| Compound | Symmetry | System | Functional | Energy relative to the unstrained cell [meV/atom] | Uniaxial stress, positive in tension [GPa] |
|---|---|---|---|---|---|
| monoclinic CoPt₂NiGe₄ | Pm, monoclinic | under uniaxial strain of +0.8% in the [100] direction | PET-OMat-S (machine-learned potential) | 0.286 | 0.726 |